Calculated properties

KSrSb [P63/mmc], substitutional cesium impurity at the potassium site, 1 of 16 replaced by DFT-LDA => calculated largest energy gap near the Fermi level 0.347 eV, calculated HOMO-LUMO gap 0.347 eV
Sc2CoAl3 [P63/mmc], neutral scandium vacancy, supercell size: 36 atoms by DFT (PBEsol) => DOS near E_F (about ±0.4 eV) 0.722 states/eV per atom
Sr3TaGa2O9 [P-3m1], substitutional silicon impurity at the gallium site, 1 of 4 replaced by SCAN+rVV10 (remark: doubtful: it includes the strain energy of another functional's geometry) => energy of substitution -4.48 eV
CrVO4-type aluminium phosphate, substitutional germanium impurity at the phosphorus site, 1 of 8 replaced by r2SCAN+D3(BJ)-ATM => total spin moment m_s of the cell 1 μ_B, max. atomic spin moment m_s 0.291 μ_B
Ta2AgF12 [P-1], O substituting for F (site 4 of 6), 1 in 24 by vdW-DF2 (remark: doubtful: it includes the strain energy of another functional's geometry) => energy of substitution 2.91 eV
Ta5Mo4Co, film with its surfaces parallel to the (110) planes, ~9 Å thick, outermost Co replaced by Ru by DFT (PBEsol) => work function Φ 4.75 eV
Zr2TaMoC4 [R3m], (11-20) slab, 8.0 Å thick film by r2SCAN+SOC => work function Φ 3.51 eV
SrAg2GaS4, film with its surfaces parallel to the (100) planes, film thickness ~10 Å, plane indexed on the ordered lattice, Se replacing the outermost S atoms by DFT (PBEsol) => average nearest-neighbor distance ⟨d_NN⟩ 2.435 angstrom, out-of-plane distance between the outermost atoms 9.716 angstrom, shortest interatomic distance between a substituted site and the remainder of the film 2.386 angstrom
Sn3Sb4 [P-43m], neutral antimony vacancy, 28-atom simulation cell, Sb-rich chemical potentials by DFT (PBEsol) => defect formation enthalpy ΔH_f 1.05 eV
MgCd5S6 [P3m1] by r2SCAN+rVV10 => calculated largest energy gap near the Fermi level 1.766 eV, calculated HOMO-LUMO gap 1.766 eV
SnPtS3Se [Cm] by r2SCAN+D3(BJ) => a-axis lattice constant 13.20 angstrom, b lattice parameter 3.647 angstrom, unit cell dimension c 12.54 angstrom
Zr6SiSb2 [P-62m], (10-10) slab, 19.5 Å thick film by PET-MAD-S 1.6 (machine-learned potential) => surface energy σ 1.51 J m⁻²
Cs2PtI2Br2 [Pmm2] by HSE06 hybrid DFT => calculated band gap 2.81 eV
Sn2HgBi2 [P4/mbm] by HSE06 hybrid DFT (remark: doubtful: it includes the strain energy of another functional's geometry) => E_form 0.14 eV atom⁻¹
Ca3Y [P4/nmm], (1 0 1) slab, 11.1 Å thick film by WC => work function Φ 1.61 eV
TiPdCuIn [F-43m], (1 1 0) slab, 8.9 Å thick film by MACE-MPA-0 (machine-learned potential) => surface energy σ 1.23 J m⁻²